Computed values

Ni2RhNb (Pmmn)
functional: r2SCAN-L
remark: doubtful: it includes the strain energy of another functional's geometry
formation energy per atom: -0.4 eV atom⁻¹

ordered Hf0.4Zr0.6Se1.4Te0.6 (Cm), free-standing 2D crystal, 1L
functional: PET-OMat-S (machine-learned potential)
remark: doubtful: it includes the strain energy of another functional's geometry
formation energy per atom: -1.2 eV atom⁻¹

Ti3Nb2Ru5 (P4/mmm)
functional: DFT-LDA
remark: doubtful: it includes the strain energy of another functional's geometry
formation energy per atom: -0.5 eV atom⁻¹

NbRh2Zn (I4/mmm)
functional: GGA-PBEsol
formation energy per atom: -0.5 eV atom⁻¹

Mo4S3Te5 (Cm)
functional: rev-vdW-DF2
formation energy per atom: -0.5 eV atom⁻¹

AgRa2ReS4O2 (I4/mmm)
functional: r²SCAN
formation energy per atom: -1.4 eV atom⁻¹

RbTl3Ta2S2Br10 (Pmm2)
functional: GGA-PBEsol
formation energy per atom: -1.1 eV atom⁻¹

ordered Ge3.5Si2.5C (R3m)
functional: HSE
remark: doubtful: it includes the strain energy of another functional's geometry
formation energy per atom: 0.4 eV atom⁻¹

Cu4Ni (I4/m)
functional: DFT-LDA
remark: doubtful: it includes the strain energy of another functional's geometry
formation energy per atom: 0.0 eV atom⁻¹

TiHf2Se2Te4 (C2/m), free-standing 2D crystal, 1L
functional: r²SCAN
remark: doubtful: it includes the strain energy of another functional's geometry
formation energy per atom: -1.1 eV atom⁻¹

LaZnAsN (P63mc)
functional: GAM
remark: doubtful: it includes the strain energy of another functional's geometry
formation energy per atom: -0.3 eV atom⁻¹

Fe5Ni3Ir3Ga (C2)
functional: HSE
remark: doubtful: it includes the strain energy of another functional's geometry
formation energy per atom: -0.2 eV atom⁻¹